crystal & space group & method & result \\
\hline
AlNi$_2$Si & #194 & r2SCAN & electrons per atom (filled shells, Ni 3d) 8.9; band centre from the Fermi level (filled shells, Ni 3d) -2.60 eV; electrons per atom (filled shells, Al 3p) 2.3; band centre from the Fermi level (filled shells, Al 3p) -4.44 eV; electrons per atom (filled shells, Si 3p) 2.9; band centre from the Fermi level (filled shells, Si 3p) -4.93 eV \\
CoOF$_3$ & #12 & r²SCAN+U+rVV10 & energy above hull 138 meV/atom; density 3.75 g/cm³ \\
La2Co2In & Pbam & r2SCAN & field gradient Vzz (In) 5.87 ×10²¹ V/m²; field gradient's asymmetry (In) 0.34; quadrupole coupling size (In) 110 MHz; highest NQR line (In) 18.1 MHz \\
Hf$_2$ON$_2$ & #1 & r²SCAN shifted to the HSE06 gap & onset of direct absorption at 1 per μm 3.70 eV; calculated onset above band gap 0.63 eV; onset of direct absorption at 10 per μm 4.23 eV; direct absorption at 589 nm 0.00 per μm; efficiency of an ideal solar cell 0.5 μm thick by direct absorption 1.2 % \\